According to r2SCAN+rVV10, wurtzite GaN co-doped with Mg (8.33% of cation sites) and Zr (8.33% of cation sites) ((0001) film, in-plane biaxial strain 0%, a single quasi-random Ga40Mg4Zr4N48 configuration) (remark: not checked against measurements) has a longitudinal bulk acoustic wave velocity along the c axis, open circuit of 7.63 km s⁻¹. According to DFT-HSE06, wurtzite AlN co-doped with Ga (16.7% of cation sites) and Gd (16.7% of cation sites) (zero stress, one Al32Ga8Gd8N48 special quasirandom structure (SQS)) has a longitudinal bulk acoustic wave velocity along the c axis, open circuit of 8.06 km s⁻¹. At the DFT (LDA) level, wurtzite Al0.75Sc0.25N with 4.17% Hf on the cation sublattice and 4.17% C on the anion sublattice (zero stress, one Al34Sc12Hf2C2N46 special quasirandom structure (SQS)) shows a longitudinal bulk acoustic wave velocity along the c axis, open circuit of 8.35 km s⁻¹. According to DFT-r2SCAN, wurtzite Al0.75Sc0.25N with 2.08% Si on the cation sublattice and 2.08% C on the anion sublattice (zero stress, one Al35Sc12SiCN47 special quasirandom structure (SQS)) has a longitudinal bulk acoustic wave velocity along the c axis, open circuit of 9.36 km s⁻¹.